Computed values

Formula, Space group, System, Theory, Remark, Result, observed
Be4CdZn3Te8, P3m1, -, SG4, -, computed widest gap near the Fermi level 1.189 eV; computed gap between filled and empty levels 1.189 eV, -
tetragonal AgCuHgS4Sn, "I-4, tetragonal", -, HSE06+SOC, -, computed widest gap near the Fermi level 0.797 eV; computed gap between filled and empty levels 0.797 eV, -
RbMgBiCl6, P312, "neutral Cl vacancy, 27-atom cell", M08-SO, doubtful, computed widest gap near the Fermi level 3.888 eV, -
orthorhombic AsBiMg2O6, "Cmcm, orthorhombic", "substitutional P impurity at the O site (PO) (3-fold site), 4.17% P-doped", HSE06, doubtful, computed widest gap near the Fermi level 1.957 eV, -
tetragonal BrCdCl2Cs, "P4/mmm, tetragonal", "neutral Br monovacancy (VBr), calculated in a cell of 40 atoms", HSE06, "doubtful: the k-mesh, or the interpolation on it, may be too coarse", computed widest gap near the Fermi level 2.524 eV, -
monoclinic PdS4Sn, "C2/m, monoclinic", "substitutional Br impurity at the S site (BrS) (next to 1 Pd and 2 Sn), substitution level 1/36", sX-LDA, doubtful, computed widest gap near the Fermi level 0.741 eV, -
orthorhombic MoSe6Te2W3, "Imm2, orthorhombic", "neutral Mo on the W site (MoW) (next to 6 Se), calculated in a cell of 24 atoms", PBEsol, -, computed widest gap near the Fermi level 0.804 eV; computed gap between filled and empty levels 0.804 eV, -
zinc-blende GaP, F-43m, -, MVS, -, computed widest gap near the Fermi level 2.108 eV; computed gap between filled and empty levels 2.108 eV, "band gap 2.26 eV (cubic, 300 K)"
hexagonal Ag2CO3 (silver carbonate), "P-6, hexagonal", "substitutional Al impurity at the C site (AlC) (site 1 of 3), substitution level 1/6", PBEsol, -, computed widest gap near the Fermi level 0.301 eV; computed gap between filled and empty levels 0.000 eV, "undoped Ag2CO3 (monoclinic, P21/m): band gap 2.5 eV"
monoclinic CaAl2O4 (monocalcium aluminate), "P21/m, monoclinic", -, HSE06, -, computed widest gap near the Fermi level 6.915 eV; computed gap between filled and empty levels 6.915 eV, -
triclinic BiCuSe3Sr, "P-1, triclinic", -, PBEsol, -, computed widest gap near the Fermi level 0.639 eV; computed gap between filled and empty levels 0.639 eV, -
FGaS, -, "substitutional Ge impurity at the Ga site (GeGa) in a sheet, substitution level 1/12", HSE06, -, computed widest gap near the Fermi level 2.273 eV; computed gap between filled and empty levels 1.465 eV; net spin moment of the cell 1 μB; largest spin moment on one atom 0.219 μB, -